{"compound": "wurtzite gallium mononitride", "system": "F incorporated on the N sublattice complexed with H at an interstitial site (F_N–H_i), M_tot = 0 μ_B at q = +3, M_tot = 1 μ_B at q = +2", "method": "DD-r2SCAN", "remark": "one charge is never the lowest (negative U); the pair isn't bound at some charges", "E(2+/3+) - E_VBM [eV]": 2.78, "E_CBM - E(2+/3+) [eV]": 0.91}
{"compound": "ordered Mg0.75Cd0.25Te", "space_group": "P-43m", "system": "C at an interstitial site (C_i), ordered phase of the alloy", "method": "HSE", "remark": "a lower state may be missing; spin-orbit coupling matters here, and is left out; the host's gap may be too narrow; this method missed its lab check", "E(0/+) - E_VBM [eV]": 0.93, "donor ionization energy (0/+) [eV]": 1.82, "acceptor ionization energy (−/0) [eV]": 1.97, "E_CBM - E(−/0) [eV]": 0.78, "E(2−/−) - E_VBM [eV]": 2.44, "E_CBM - E(2−/−) [eV]": 0.31}
{"compound": "alpha-Al2O3", "space_group": "R-3c", "system": "C on O's site next to a vacancy of O, net spin 1 μB at charge -1 and 0 μB at charge -2, in a metastable form at charge -1", "method": "DD-r2SCAN", "E(2−/−) - E_VBM [eV]": 6.06, "E_CBM - E(2−/−) [eV]": 4.09}
{"compound": "zincblende zinc monoselenide", "space_group": "F-43m", "system": "Pb incorporated on the Zn sublattice (Pb_Zn), energetically preferred configuration in each charge state", "method": "HSE", "remark": "not checked against measurements", "E(0/+) - E_VBM [eV]": 0.89, "pressure coefficient of ε(+1/0) − E_V [meV/GPa]": 13, "pressure derivative of the (+1/0) level depth below the conduction-band minimum [meV/GPa]": 59}
{"compound": "Se_S in free-standing puckered monolayer GeS", "method": "dielectric-dependent range-separated hybrid r2SCAN", "remark": "the defect holds the carrier little better than the perfect sheet does; one charge is never the lowest in HSE06 (negative U); an unsure charge correction; such values missed their lab check", "E(2−/−) - E_VBM [eV]": 3.29, "E_CBM - E(2−/−) [eV]": 0.17, "Fermi-level position of the -1/-2 charge-state transition, with the vacuum level as zero [eV]": -2.86}
{"compound": "m-zirconium oxide", "system": "Ge incorporated on the Zr sublattice complexed with Ti incorporated on the Zr sublattice (Ge_Zr–Ti_Zr), energetically preferred configuration in each charge state", "method": "DD-r2SCAN", "remark": "the pair may not be bound; its two charges lie on unlike sites or axes; not checked against measurements", "E(3−/2−) - E_VBM [eV]": 4.43, "pressure coefficient of ε(-2/-3) − E_V [meV/GPa]": 35, "pressure derivative of the (-2/-3) level depth below the conduction-band minimum [meV/GPa]": -33}
{"compound": "wurtzite ZnO", "space_group": "P63mc", "system": "Sb on Zn's site, net spin 0 μB at charge +3 and 1 μB at charge +2, in a metastable form at charge +2", "method": "HSE", "remark": "one charge is never the lowest (negative U)", "E(2+/3+) - E_VBM [eV]": 1.81, "E_CBM - E(2+/3+) [eV]": 0.74}
{"compound": "C", "space_group": "Fd-3m", "system": "Pd on C's site, net spin 2 μB at charge 0 and 3 μB at charge -1", "method": "HISS", "remark": "the spin is unsure; this method missed its lab check", "acceptor ionization energy (−/0) [eV]": 3.79, "E_CBM - E(−/0) [eV]": 2.23}
{"compound": "BN", "space_group": "F-43m", "system": "Bi on B's site", "method": "G0W0 from r2SCAN + r2SCAN relaxation energies", "remark": "spin-orbit coupling matters here, and is left out; not converged with the cell's size; the host's gap may be too narrow; not checked against measurements", "E(0/+) - E_VBM [eV]": 4.28}
{"compound": "bixbyite indium sesquioxide", "system": "Hg incorporated on the In sublattice (Hg_In), at the In site with 6 O neighbors (average distance 2.19 Å), spin moment 1 μB in the 0 charge state and 0 μB in the -1 charge state", "method": "DD-r2SCAN", "acceptor ionization energy (−/0) [eV]": 1.96, "E_CBM - E(−/0) [eV]": 1.56}
{"compound": "ordered Ga0.125Al0.875N", "space_group": "Cm", "system": "Pd incorporated on the Ga sublattice (Pd_Ga), ordered phase of the alloy", "method": "DD-RSH-CAM", "remark": "less sure for a partly filled d or f shell", "E(+/2+) - E_VBM [eV]": 0.53, "E_CBM - E(+/2+) [eV]": 5.46, "E(0/+) - E_VBM [eV]": 1.36, "donor ionization energy (0/+) [eV]": 4.62, "acceptor ionization energy (−/0) [eV]": 2.95, "E_CBM - E(−/0) [eV]": 3.04}
{"compound": "zincblende gallium monophosphide", "space_group": "F-43m", "system": "Sr incorporated on the Ga sublattice (Sr_Ga)", "method": "r2SCAN with HSE06 band edges", "remark": "this method missed its lab check", "acceptor ionization energy (−/0) [eV]": 0.81, "E_CBM - E(−/0) [eV]": 1.45}
{"compound": "alpha-arsenic(III) selenide", "system": "Bi incorporated on the Se sublattice (Bi_Se), 4e site, 2-fold As coordination, ⟨d⟩ = 2.45 Å", "method": "DD-RSH-CAM", "remark": "spin-orbit coupling matters here, and is left out; a charge may not be stable; this method missed its lab check", "E(+/3+) - E_VBM [eV]": 0.14, "E_CBM - E(+/3+) [eV]": 2.02}
{"compound": "ordered Ga0.875Al0.125As", "space_group": "F-43m", "system": "W incorporated on the Al sublattice (W_Al), ordered phase of the alloy", "method": "r2SCAN with HSE06 band edges", "remark": "spin-orbit coupling matters here, and is left out; less sure for a partly filled d or f shell", "E(0/+) - E_VBM [eV]": 0.95, "donor ionization energy (0/+) [eV]": 0.54, "acceptor ionization energy (−/0) [eV]": 1.30, "E_CBM - E(−/0) [eV]": 0.19}
{"compound": "HfZrO4", "space_group": "Pc", "system": "Ti on Hf's site, net spin 1 μB at charge +1 and 0 μB at charge 0", "method": "HISS", "remark": "the same atoms are lower as another defect; the host itself traps this carrier about as well; this method missed its lab check", "E(0/+) - E_VBM [eV]": 1.02, "donor ionization energy (0/+) [eV]": 5.48}
{"compound": "ordered GeSe0.75S0.25", "space_group": "P-1", "system": "Ru incorporated on the Ge sublattice (Ru_Ge), chemically ordered alloy, 2i lattice site, coordination shell of 1 S and 2 Se with mean radius 2.53 Å", "method": "HSE", "remark": "less sure for a partly filled d or f shell; a charge may not be stable", "acceptor ionization energy (−/0) [eV]": 1.11, "E_CBM - E(−/0) [eV]": 0.36, "E(2−/−) - E_VBM [eV]": 1.25, "E_CBM - E(2−/−) [eV]": 0.22}
{"compound": "cubic strontium titanium oxide", "system": "Ir incorporated on the Sr sublattice (Ir_Sr)", "method": "G0W0 from r2SCAN + r2SCAN relaxation energies", "remark": "spin-orbit coupling matters here, and is left out; less sure for a partly filled d or f shell; an unsure finite-size correction; the host's gap is unsure; not converged with the cell's size; not checked against measurements", "E(3+/5+) - E_VBM [eV]": 0.50}
{"compound": "4H-SiC", "space_group": "P63mc", "system": "Si on C's site next to interstitial O, on the hexagonal site of C, net spin 1 μB at charge -1 and 0 μB at charge -2", "method": "r²SCAN", "remark": "one charge is never the lowest (negative U); this method missed its lab check", "E(2−/−) - E_VBM [eV]": 2.00, "E_CBM - E(2−/−) [eV]": 0.61}
{"compound": "α-quartz silicon(IV) oxide", "system": "S incorporated on the O sublattice complexed with Sn incorporated on the Si sublattice (S_O–Sn_Si), energetically preferred configuration in each charge state", "method": "DD-r2SCAN", "remark": "not checked against measurements", "E(0/+) - E_VBM [eV]": 3.01, "pressure coefficient of ε(+1/0) − E_V [meV/GPa]": 101, "pressure derivative of the (+1/0) level depth below the conduction-band minimum [meV/GPa]": 28}
{"compound": "Al7BN8", "space_group": "Cm", "system": "Cd incorporated on the B sublattice (Cd_B), ordered phase of the alloy", "method": "r2SCAN with HSE06 band edges", "remark": "the host's gap may be too narrow; this method missed its lab check", "acceptor ionization energy (−/0) [eV]": 1.01, "E_CBM - E(−/0) [eV]": 4.07}
{"compound": "B-tantalum(V) oxide", "system": "Co incorporated on the Ta sublattice (Co_Ta)", "method": "DD-RSH-CAM", "remark": "less sure for a partly filled d or f shell; this method missed its lab check", "E(−/2+) - E_VBM [eV]": 1.91, "E_CBM - E(−/2+) [eV]": 3.74, "E(2−/−) - E_VBM [eV]": 2.14, "E_CBM - E(2−/−) [eV]": 3.50, "E(3−/2−) - E_VBM [eV]": 3.08, "E_CBM - E(3−/2−) [eV]": 2.57}
{"compound": "BiSbTe3", "space_group": "P2/m", "system": "Ru at an interstitial site (Ru_i), ordered phase of the alloy", "method": "r2SCAN+rVV10 with HSE06 band edges", "remark": "an unsure finite-size correction; a lower state may be missing; spin-orbit coupling matters here, and is left out; less sure for a partly filled d or f shell; a charge may not be stable; this method missed its lab check", "E(+/2+) - E_VBM [eV]": 0.32, "E_CBM - E(+/2+) [eV]": 0.29, "E(0/+) - E_VBM [eV]": 0.41, "donor ionization energy (0/+) [eV]": 0.19, "E(2−/0) - E_VBM [eV]": 0.43, "E_CBM - E(2−/0) [eV]": 0.17}
{"compound": "rhombohedral perovskite lanthanum aluminum oxide", "system": "Cr incorporated on the Al sublattice (Cr_Al), energetically preferred configuration in each charge state", "method": "DD-r2SCAN", "remark": "not checked against measurements", "E(+/2+) - E_VBM [eV]": 0.61}
{"compound": "2H-aluminium nitride", "system": "W incorporated on the Al sublattice (W_Al), M_tot = 3 μ_B at q = 0, M_tot = 4 μ_B at q = -1", "method": "r²SCAN", "remark": "the spin is unsure; this method missed its lab check", "acceptor ionization energy (−/0) [eV]": 4.03, "E_CBM - E(−/0) [eV]": 0.88}